Calculated properties

formula; symmetry; theory; birefringence; refractive index (RI); measured
BiTaO4; P-1; HSE06, of the electrons alone, at long wavelengths; 0.104; 2.260; -
Cs₂Hf₂Ge₃Ta₂O₁₆; #35; r²SCANh, of the electrons alone, at long wavelengths; 0.038; 1.562; -
Al₇O₃(PO₄)₅; #1; r²SCAN, of the electrons alone, at long wavelengths; 0.010; 1.502; -
aluminium nitride; #220; r²SCAN, of the electrons alone, at long wavelengths; 0.000; 2.227; AlN (P63mc): refractive index 2.1 (infrared)
potassium vanadium trioxide; #28; r²SCAN, of the electrons alone, at long wavelengths; 0.135; 1.746; KVO3 (Pbcm): size of the birefringence 0.142, refractive index 1.901 (at 589 nm, greatest principal value)
α-sodium aluminum dioxide; -; r²SCAN, of the electrons alone, at long wavelengths; 0.057; 1.669; NaAlO2 (Pna21): refractive index 1.566 (at 589 nm)
Al₂WO₆; #136; r²SCAN+U, of the electrons alone, at long wavelengths; 0.112; 2.096; -
GeSiAs₂; #8; r²SCAN, of the electrons alone, at long wavelengths; 0.680; 3.089; -
BaSrW₂O₂N₄; #7; r²SCANh, of the electrons alone, at long wavelengths; 0.388; 2.614; -
LiTaSF4; P4/nmm; r²SCANh, of the electrons alone, at long wavelengths; 0.398; 1.625; -
BaC2O5; C2/c; HSE06, of the electrons alone, at long wavelengths; 0.173; 1.461; -
FeAlF5; Immm; HSE06, on the structure from r²SCAN+U, of the electrons alone, at long wavelengths; 0.007; 1.437; -
La₂MoO₆; #121; r²SCANh, of the electrons alone, at long wavelengths; 0.007; 1.920; -
Ba₃Si₆O₆(CN₂)₃N₄; #143; PBE0, of the electrons alone, at long wavelengths; 0.220; 1.715; -
Sr₃Ta₆Si₄O₂₆; #189; r²SCANh, of the electrons alone, at long wavelengths; 0.144; 1.899; -
MgTi2O5; Cc; r²SCAN, of the electrons alone, at long wavelengths; 0.137; 2.245; MgTi2O5 (Cmcm): refractive index 2.23 (at 589 nm, greatest principal value)